Computed values

FeGe2O4 (space group P4122) | r2SCAN+U | magnetisation μ_0M 0.56 T
Fe3Ni (space group P4/mmm) | r2SCAN | magnetisation μ_0M 2.33 T | spin polarisation at the Fermi level -51 %
Ce2PI2 (space group P-3m1) | r2SCAN+rVV10 | magnetisation μ_0M 0.15 T | spin polarisation at the Fermi level 28 %
CrFeGaMn (space group F-43m) | r2SCAN | magnetisation μ_0M 0.006 T | spin polarisation at the Fermi level 91 %